Calculated properties

| Compound | Space group | System | Theory | ΔEf [eV/atom] | expt. |
|---|---|---|---|---|---|
| orthorhombic Te2S4 | Cmc21, No. 36 | without spin polarization | r2SCAN+rVV10 | 0.05 | - |
| orthorhombic Ti4Mn6AlGe | Amm2, No. 38 | - | r²SCAN | -0.25 | - |
| orthorhombic Ti3Sn | - | - | r²SCAN | -0.34 | - |
| tetragonal CsPO3 (caesium metaphosphate) | P-421c, No. 114 | - | r2SCAN0 | -2.46 | CsPO3 (phase not stated): formation enthalpy = -2.573 eV/atom (298 K) |
| AlNb3O6 | P-1 | - | r²SCAN | -2.61 | - |
| orthorhombic YFeO3 | Pnma | - | r²SCAN | -2.81 | - |
| orthorhombic Au4MoO4 | Pca21, No. 29 | - | r²SCAN | -0.91 | - |
| cubic MgZrIrAl | F-43m, No. 216 | - | r²SCAN | -0.73 | - |
| orthorhombic TiFeAs | Pnma, No. 62 | - | r²SCAN | -0.67 | - |
| monoclinic Ag2ZnCoS3 | Pm, No. 6 | - | r2SCAN+rVV10 | -0.44 | - |
| orthorhombic Pt2TiGe | Pmm2, No. 25 | - | r²SCAN | -0.78 | - |
| cubic VCrGe2 | Fm-3m, No. 225 | without spin polarization | r²SCAN | 0.29 | - |
| triclinic BiCu3O4 | P1, No. 1 | - | r2SCAN+rVV10 | -0.84 | - |
| trigonal NaFeO2 (sodium ferrite) | P3121, No. 152 | - | HSE | -1.75 | Na2Fe2O4 (phase not stated): formation enthalpy = -1330.5 kJ/mol (298 K) |
| monoclinic YPtTiTe5 | P21/m, No. 11 | - | r2SCAN+rVV10 | -0.89 | - |
| monoclinic Mg2(SO4)S | P2/c, No. 13 | - | r2SCAN+rVV10 | -2.01 | - |
| monoclinic As2TeSeS | Cc, No. 9 | - | r2SCAN+rVV10 | -0.05 | - |
| monoclinic ScAs3Se6 | P21/m, No. 11 | - | r2SCAN+rVV10 | -0.57 | - |
| rhombohedral MgMn3CoNi3 | R-3m, No. 166 | - | r²SCAN | -0.22 | - |
| orthorhombic W2AlB2 | Cmmm, No. 65 | - | GGA-PBEsol | -0.32 | - |
| AlTiTaO6 | P321 | - | r²SCAN | -3.23 | - |
| Sn2VO4F | P21/c | - | r2SCAN+rVV10 | -2.20 | - |
| orthorhombic ZnBe2Te3 | Imm2, No. 44 | - | r2SCAN+rVV10 | -0.48 | - |
| monoclinic MnSn(PO4)2 | P21/m, No. 11 | - | r2SCAN+U | -2.32 | - |